Computed values

- Sc2TiN3 (space group I4/mmm, No. 139): anisotropic Eliashberg theory in r2SCAN superconducting temperature by anisotropic Eliashberg theory in r2SCAN 10.6 K
- Bi (space group P-3m1): anisotropic Eliashberg theory in r2SCAN superconducting temperature by anisotropic Eliashberg theory in r2SCAN 0.0 K; vs experiment: Bi (amorphous): superconducting temperature 6 K (approximate value)
- Pd8Pb (space group I4/mmm, No. 139): anisotropic Eliashberg theory in r2SCAN superconducting temperature by anisotropic Eliashberg theory in r2SCAN 0.0 K
- AcNi2Ge (space group R-3m, No. 166): anisotropic Eliashberg theory in r2SCAN superconducting temperature by anisotropic Eliashberg theory in r2SCAN 0.0 K
- TaRu7 (space group P-6m2, No. 187): anisotropic Eliashberg theory in r2SCAN superconducting temperature by anisotropic Eliashberg theory in r2SCAN 7.1 K
- NiPtSi2 (space group P21/m): anisotropic Eliashberg theory in r2SCAN superconducting temperature by anisotropic Eliashberg theory in r2SCAN 0.6 K
- Sc6CdGaC2 (space group Fm-3m): anisotropic Eliashberg theory in r2SCAN superconducting temperature by anisotropic Eliashberg theory in r2SCAN 0.2 K
- CaPd4Si2 (space group P42/mnm, No. 136): anisotropic Eliashberg theory in r2SCAN superconducting temperature by anisotropic Eliashberg theory in r2SCAN 0.3 K
- Nb3Ni (space group Pm-3n): anisotropic Eliashberg theory in r2SCAN superconducting temperature by anisotropic Eliashberg theory in r2SCAN 10.8 K